{"formula": "GaAlN2", "sg": "P3m1", "xc": "HSE06", "calculated band-gap energy [eV]": 4.24}
{"formula": "6R-PbI2", "sg": "R-3m", "xc": "DD-r2SCANH with spin-orbit coupling", "calculated band-gap energy [eV]": 2.58, "measured": "PbI2 (P-3m1): band gap 2.4 eV"}
{"formula": "hexagonal Be2Na2AsP", "sg": "P-6m2", "xc": "r2SCAN", "mass density [g/cc]": 2.63, "decomposition energy (negative if stable) [meV atom⁻¹]": 8, "cohesive energy [eV per atom]": 3.22}
{"formula": "tetragonal AlK2F5", "sg": "P4/mmm", "xc": "r2SCAN", "static relative permittivity": 5.2}
{"formula": "monoclinic ordered Ga0.75Al0.25", "sg": "Cm", "xc": "r2SCAN", "e-ph-limited resistivity at room temperature, minimised over current direction [μΩ cm]": 8.26, "electrical resistivity anisotropy ratio (max/min)": 8.05, "electrical resistivity due to phonon scattering at 77 K, calculated with Ziman's formula and the r2SCAN functional [μΩ cm]": 2.78, "temperature coefficient of the phonon-limited resistivity at room temperature in r2SCAN [% per K]": 0.36, "r2SCAN Drude scattering time τ at room temperature [fs]": 14.4, "r2SCAN plasma frequency [eV]": 4.55}
{"formula": "Ca(N3)2", "sg": "Fddd", "xc": "r2SCAN+rVV10 with independent particles and HSE06's gap", "independent-particle electronic dielectric constant": 3.77, "constringence": 24.4, "spread in the absorption edge across light polarizations [eV]": 0.10, "optical absorption coefficient α at 589 nm [per μm]": 0.00}
{"formula": "KLi2TaS4", "sg": "I-42m", "xc": "HSE06", "calculated band-gap energy [eV]": 3.49}
{"formula": "LuUC2", "sg": "R-3m", "xc": "PBEsol, quasi-harmonic to first order", "average linear thermal expansion coefficient at room temperature (PBEsol) [ppm/°C]": 5.2, "average linear thermal expansion coefficient from 300 to 1000 K calculated with PBEsol [ppm/°C]": 5.9, "GGA-PBEsol mean Grüneisen coefficient at room temperature": 1.08, "PBEsol temperature derivative of pressure at constant volume at room temperature [MPa/K]": 2.70}
{"formula": "cubic Pd3Te4", "sg": "Pm-3m", "xc": "PBEsol", "total magnetic moment per atom [μ_B/atom]": 0.00}
{"formula": "KLiZnS2", "sg": "I-4m2", "xc": "r2SCAN", "ΔEf [eV per atom]": -1.32}
{"formula": "CaRhAs", "sg": "Pnma", "xc": "r2SCAN, from the optical spectrum", "Drude plasma frequency [eV]": 3.13}
{"formula": "cubic PdFe3", "sg": "Fm-3m", "xc": "r2SCAN", "mass density [g/cc]": 8.82, "decomposition energy (negative if stable) [meV atom⁻¹]": 73, "cohesive energy [eV per atom]": 4.51, "D(EF) [per eV per atom]": 0.61}
{"formula": "trigonal Y2SiCl2", "sg": "P-3m1", "xc": "r2SCAN's bands fitted to HSE06's (with spin-orbit coupling)", "HSE06+SOC band gap of the bands used (negative for band overlap) [eV]": 0.28}
{"formula": "tetragonal InZnLa6", "sg": "P4/mmm", "xc": "r2SCAN+rVV10", "ΔEf [eV per atom]": -0.23}
{"formula": "monoclinic KBiI4O12", "sg": "Cc", "xc": "HSE06", "calculated smallest direct gap [eV]": 4.47}
{"formula": "tetragonal FeTlS2", "sg": "I-4m2", "xc": "r2SCAN+rVV10", "remark": "or more", "mh* along the heaviest direction [m₀]": 50}
{"formula": "rhombohedral SrLi4P2", "sg": "R-3m", "xc": "PBEsol", "full-QHA αV/3 at room temperature (PBEsol) [ppm/°C]": 21.0, "proportion of the expansion from γ > 0 modes offset by γ < 0 modes at room temperature in PBEsol [%]": 0.0, "bulk modulus at 0 K times the square of the mean linear thermal expansion coefficient at room temperature (PBEsol) [J/(m³ K²)]": 16.1}
{"formula": "HfV2", "sg": "I41/amd", "xc": "r2SCAN", "ΔEf [eV per atom]": 0.03}
{"formula": "Al2SnTe4", "sg": "C2", "xc": "r2SCAN", "cell volume per atom [A^3/atom]": 35.0}
{"formula": "cubic NbAg3S4", "sg": "P-43m", "case": "temperature: 300, bands: hse06, doping: 19", "xc": "r2SCAN's bands fitted to HSE06's (with spin-orbit coupling)", "HSE06+SOC band gap of the bands used (negative for band overlap) [eV]": 2.53}
{"formula": "monoclinic Zn2P2Se6", "sg": "C2/m", "xc": "r2SCAN+rVV10", "ΔEf [eV per atom]": -0.38}
{"formula": "tetragonal Pd4Nb5P4", "sg": "I4/m", "xc": "r2SCAN", "total magnetic moment per atom [μ_B/atom]": 0.00}
{"formula": "CsInSiS4", "sg": "P4/nbm", "xc": "r2SCAN+rVV10", "ΔEf [eV per atom]": -1.01}
{"formula": "orthorhombic VSnNaO4", "sg": "Cmcm", "xc": "r2SCAN with spin-orbit coupling", "electronic band gap Eg at the r²SCAN+SOC level [eV]": 2.05}
{"formula": "tetragonal Co4NaCsAs4", "sg": "P4/mmm", "xc": "r2SCAN, from the Fermi surface", "average unscreened plasma frequency [eV]": 3.09}
{"formula": "hexagonal NaGeP", "sg": "P63mc", "xc": "PBE, averaged at 300 K", "mean hole effective mass mh* [m₀]": 0.47}
{"formula": "BaNb2O6", "sg": "P-3", "xc": "PBEsol, Reuss's bound at 300 K", "PBEsol-calculated K_Reuss at room temperature [GPa]": 77}
{"formula": "hexagonal HfLa3Sb5", "sg": "P63/mcm", "xc": "r2SCAN+rVV10", "cell volume per atom [A^3/atom]": 28.3}
{"formula": "cubic RbF", "sg": "F-43m", "xc": "r2SCAN", "Fröhlich electron–LO-phonon coupling constant α for the conduction band": 4.61, "binding energy of the large electron polaron [meV]": 164.3, "Fröhlich hole–LO-phonon coupling constant α": 20.04, "mode-averaged longitudinal polar-optical phonon energy [meV]": 33, "electronic dielectric constant used for the polaron calculation": 1.77, "static dielectric constant used in the polaron calculation": 3.7}
{"formula": "orthorhombic TlHCO2", "sg": "Cmcm", "xc": "r2SCAN", "cell volume per atom [A^3/atom]": 19.1}
{"formula": "γ2′-CdAu", "xc": "r2SCAN", "ΔEf [eV per atom]": -0.21, "measured": "CdAu (phase not stated): formation enthalpy -9.28 kcal/mol (298.15 K)"}
{"formula": "2H-ScCuO2", "sg": "P63/mmc", "case": "temperature: 300", "xc": "Boltzmann equation in PET-MAD, on a structure that the potential relaxed and DFT didn't", "wave-like tunneling fraction of κL at room temperature from the Boltzmann transport equation with a machine learning potential [%]": 1, "relative contribution of four-phonon processes to the scattering of heat-carrying modes at room temperature, from the Boltzmann transport equation with a machine-learned potential [%]": 13, "phonon mean free path at 50% cumulative lattice thermal conductivity at room temperature (BTE, machine-learning potential) [nm]": 75.8}